Q: What does HSEsol give for Cd₂GeSe₄ (I4̄, tetragonal)?
A: The net magnetization is 0.00 μ_B/atom.